Computed values

HSE run on GaAlN2 (space group R-3m), at 12 GPa finished: cell volume per atom = 8.4 A^3/atom
DFT-LDA run on PbAt₂ (space group P6₃mc), -1.2% uniaxial strain along [11-20] finished: lowest Γ-point phonon frequency excluding acoustic modes (imaginary reported as negative) = 14.10 cm-1
r²SCAN run on RbCsAg₄P₂ (space group I4̄m2) finished: formation energy = -0.21 eV/atom
optPBE-vdW run on CdMgPt₂Al (space group I4̄m2) (remark: without LO-TO splitting) finished: highest optical phonon frequency at Γ = 375 cm-1
GGA-PBEsol run on CaCdZn₂Te₄ (space group R3m) finished: calculated band gap Eg = 0.77 eV
r2SCAN+D3(BJ) run on Sc₂Te₃ (scandium(III) telluride) (space group P3̄m1) finished: formation energy = -1.39 eV/atom
HSE06+D3 run on Si₂Se₃S (space group P2₁) finished: average distance from S to its 2 nearest neighbors = 2.135 Å, average distance from Se to its 2 nearest neighbors = 2.275 Å
r²SCAN run on SbAlPAs (space group Cc), on the lattice of TlAlPAs (remark: without LO-TO splitting) finished: highest optical phonon frequency at Γ = 459 cm-1
AM05 run on Hg₃Zn₃S₂Te₄ (space group P3m1) finished: calculated band gap Eg = 0.00 eV
vdW-DF-cx run on SrPdZnGa₂ (space group I4̄m2) finished: density of electronic states g(E) within roughly 0.2 eV on either side of the Fermi level = 0.552 states/eV per atom
SevenNet-0 (machine-learned potential) run on InGa₂B₂As₅ (space group R3m), at 1.5 GPa (remark: without LO-TO splitting) finished: highest optical phonon frequency at Γ = 547 cm-1
GGA-PBEsol run on SrYAuSe₃ (space group Cmcm) finished: cell volume per atom = 24.4 A^3/atom